La₂ScInO₆ (P2₁/c, monoclinic), Sn_In defect, 1 out of 4 | DFT (r2SCAN) | computed largest eigenvalue gap in the neighborhood of the Fermi level: 3.722 eV | computed electronic gap between occupied and empty levels: 0.000 eV